r2SCAN gives Mg3Pt4Sb4 (P-43m) a spectral width of the transparent region above the lowest plasmon frequency of 0.00 eV, a spectral width of the hyperbolic region of 0.00 eV, a chroma in the L*a*b* color space of 55, a CIE L* of 82, an a* (redness/greenness) of 5 and a yellowness (b*) of 55.
r2SCAN+rVV10 gives tetragonal BiTh$_2$N$_2$ (I4/mmm) a spectral width of the transparent region above the lowest plasmon frequency of 0.09 eV, a spectral width of the hyperbolic region of 1.31 eV, a chroma in the L*a*b* color space of 15, a CIE L* of 53, an a* (redness/greenness) of -3 and a yellowness (b*) of -15.
r2SCAN gives rhombohedral Li$_3$Al$_2$ (R$\bar{3}$m) a spectral width of the transparent region above the lowest plasmon frequency of 0.00 eV, a spectral width of the hyperbolic region of 0.00 eV, a chroma in the L*a*b* color space of 5, a CIE L* of 79, an a* (redness/greenness) of -4 and a yellowness (b*) of -3.
r2SCAN predicts that Cu7Sn (Fm-3m) has a spectral width of the transparent region above the lowest plasmon frequency of 0.00 eV, a spectral width of the hyperbolic region of 0.00 eV, a chroma in the L*a*b* color space of 7, a CIE L* of 84, an a* (redness/greenness) of 4 and a yellowness (b*) of 6.
r2SCAN+rVV10 predicts that rhombohedral LiBe$_2$O$_2$ (R$\bar{3}$m) has a spectral width of the transparent region above the lowest plasmon frequency of 3.76 eV, a spectral width of the hyperbolic region of 2.04 eV, a chroma in the L*a*b* color space of 68, a CIE L* of 79, an a* (redness/greenness) of -12 and a yellowness (b*) of 67.
r2SCAN+rVV10 gives Ca3PbF4 (P4/mmm) a spectral width of the transparent region above the lowest plasmon frequency of 0.69 eV, a spectral width of the hyperbolic region of 2.13 eV, a chroma in the L*a*b* color space of 72, a CIE L* of 79, an a* (redness/greenness) of -5 and a yellowness (b*) of 72.
r2SCAN predicts that hexagonal Sr$_2$CaPd$_3$P$_3$ (P$\bar{6}$2m) has a spectral width of the transparent region above the lowest plasmon frequency of 0.00 eV, a spectral width of the hyperbolic region of 0.58 eV, a chroma in the L*a*b* color space of 3, a CIE L* of 72, an a* (redness/greenness) of -1 and a yellowness (b*) of 3.
r2SCAN predicts that hexagonal SrCuGe (P6$_3$/mmc) has a spectral width of the transparent region above the lowest plasmon frequency of 0.00 eV, a spectral width of the hyperbolic region of 0.65 eV, a chroma in the L*a*b* color space of 8, a CIE L* of 84, an a* (redness/greenness) of -5 and a yellowness (b*) of 7.